| Formula | Theory | Remark | Solute segregation energy from the preferred site in bulk iridium (negative for binding) [eV] |
|---|---|---|---|
| Cu diffusion along the Σ5 (001) twist grain boundary in fcc Ir | PBEsol | the same calculation in r2SCAN missed its lab check | -0.29 |